Computed values

crystal & symmetry & theory & effective mass of electrons [m_e] \\
\hline
HfSi₄C₅ & R3m & TPSS & 0.69 \\